{"formula": "InGaZnO4 in the amorphous phase", "case": "Zn atom (bonded to 4 O; to 5 O without the defect; 2.10 Å from the defect) at an O vacancy (charge 0; the missing O was bonded to 1 In and 3 Zn; nearest metals In at 1.5 Å, Zn at 2.0 Å, Zn at 2.1 Å, Zn at 2.2 Å and Ga at 3.9 Å)", "xc": "HSE06 on r2SCAN geometries", "remark": "such values missed their lab check; a learned potential made the glass", "⁶⁷Zn quadrupolar coupling constant C_Q [MHz]": -16.0}